Formula, Space group, System, Functional, Result, experimental value
Al2ZnSiO6, P-31m, -, r2SCAN, mass density 4.05 g cm⁻³; formation energy ΔEcp relative to the most competing phases 206 meV/atom; cohesive energy 5.77 eV/atom, -
Fe2CrO6, R3m, -, r2SCAN+U, mass density 3.66 g cm⁻³; formation energy ΔEcp relative to the most competing phases 87 meV/atom, -
InRhTiO5, P21/c, -, r2SCAN, mass density 6.37 g cm⁻³; cohesive energy 5.40 eV/atom, -
WRuO4, P-42_1m, -, r2SCAN, mass density 8.77 g cm⁻³; cohesive energy 6.03 eV/atom, -
AlTlPm2Li4, R-3m, -, r2SCAN, mass density 5.60 g cm⁻³; formation energy ΔEcp relative to the most competing phases 4 meV/atom; Fermi-level density of states 0.20 per eV per atom, -
VMn4O5, I4/m, -, r2SCAN+U, mass density 5.40 g cm⁻³; formation energy ΔEcp relative to the most competing phases 30 meV/atom, -
CuAl3O5, P-1, -, r2SCAN, mass density 4.43 g cm⁻³; formation energy ΔEcp relative to the most competing phases 38 meV/atom; cohesive energy 6.02 eV/atom, -
Mn3As2, P-3m1, -, r2SCAN, mass density 5.62 g cm⁻³; cohesive energy 3.49 eV/atom; Fermi-level density of states 0.063 per eV per atom, -
InGaSe, P-3m1, -, r2SCAN+rVV10, mass density 5.19 g cm⁻³; formation energy ΔEcp relative to the most competing phases 167 meV/atom; cohesive energy 3.08 eV/atom; Fermi-level density of states 0.32 per eV per atom, -
NbZrGe, I4/mmm, -, r2SCAN, mass density 7.63 g cm⁻³; formation energy ΔEcp relative to the most competing phases -62 meV/atom; cohesive energy 6.11 eV/atom; Fermi-level density of states 0.45 per eV per atom, -
In2GeSe2, R3m, -, r2SCAN+rVV10, mass density 5.44 g cm⁻³; formation energy ΔEcp relative to the most competing phases 3 meV/atom, -
Ca4SrSi2, Pbam, -, r2SCAN, mass density 2.26 g cm⁻³; formation energy ΔEcp relative to the most competing phases 166 meV/atom; cohesive energy 3.08 eV/atom; Fermi-level density of states 0.15 per eV per atom, -
tantalum trisulfide, P2_1/m, no spin, r2SCAN, mass density 5.88 g cm⁻³; cohesive energy 5.14 eV/atom, TaS3 (phase not stated): density = 5.959 g/cm³ (x-ray)
NbScSe4, C2/m, -, r2SCAN+rVV10, mass density 5.44 g cm⁻³; formation energy ΔEcp relative to the most competing phases 111 meV/atom; cohesive energy 4.86 eV/atom; Fermi-level density of states 0.33 per eV per atom, -
AgNdBaTe3, Cmcm, -, r2SCAN+rVV10, mass density 6.43 g cm⁻³; formation energy ΔEcp relative to the most competing phases -46 meV/atom, -
NiMn5Si6, P3, -, r2SCAN, mass density 6.00 g cm⁻³; formation energy ΔEcp relative to the most competing phases 23 meV/atom; cohesive energy 4.40 eV/atom; Fermi-level density of states 0.34 per eV per atom, -